Calculated properties

a Ga vacancy near the interface of SiO2 on GaN(1-100), 6.2 Å into the GaN from interface 2, at a site bonded to 4 N
functional: HSE06
remark: one site in one model; this method missed its lab check
defect transition level above the valence band of GaN for charge -1 → -2, without lattice relaxation after the transition: 2.53 eV
reorganization energy in the final charge state, q = -1 → -2: 0.58 eV
defect transition level above the valence band of GaN for charge -2 → -1, without lattice relaxation after the transition: 1.39 eV
reorganization energy in the final charge state, q = -2 → -1: 0.55 eV
configuration coordinate displacement ΔQ for the -1/-2 transition: 1.9 amu^½ Å